First-principles data

Formula, Symmetry, Case, Theory, Remark, ΔEf [eV]
Y2Mg, R32, "neutral point defect Mg(Y) (next to 6 Mg and 6 Y), 24-atom cell, Y-rich", r²SCAN+rVV10, doubtful: it includes the strain energy of another functional's geometry, 0.0
SnZnAsSb, R3m, "neutral point defect V(As), 28-atom cell, from the pure elements", PBE, doubtful: it includes the strain energy of another functional's geometry, 1.2
InGaAlAs3, P3m1, "neutral Al-on-Ga antisite, 24-atom cell, from the pure elements", PBEsol+D3(BJ), -, -0.2
GaIn5PAs5, P3m1, "neutral point defect V(As) (site 3 of 5), 36-atom cell, from the pure elements", r2SCAN, -, 2.8